Simulation summary

amorphous InGaZnO4 (cooled at 3 K/ps), O atom (bonded to 3 In and 1 Ga; 3.81 Å from the defect) at an O vacancy (charge +2; the missing O was bonded to 2 In, 1 Ga and 1 Zn; nearest metals Zn at 2.0 Å, In at 2.4 Å, Ga at 2.6 Å, In at 2.8 Å and Zn at 3.2 Å) / r2SCAN meta-GGA (remark: such values missed their lab check; a learned potential made the glass) / nuclear quadrupole coupling constant C_Q of ¹⁷O 2.34 MHz / asymmetry parameter η of the electric field gradient tensor 0.57